Computed values

## Au2Sr4KSi2Cl3 (No. 166)
r2SCAN+rVV10 results
cell volume per atom: 27.1 Å³/atom

## Zn3AsTe2(0 0 1) surface (No. 61)
r2SCAN+rVV10 results
surface energy: 0.53 J/m^2

## bismuth-I(0001) surface
r2SCAN+rVV10 results
surface energy: 0.31 J/m^2
measured: Bi (phase not stated): mean surface energy 0.55 J/m² (523 K, approximate value)

## ZnBa2O3 (No. 15)
r2SCAN results
magnetic moment per atom: 0.00 μB per atom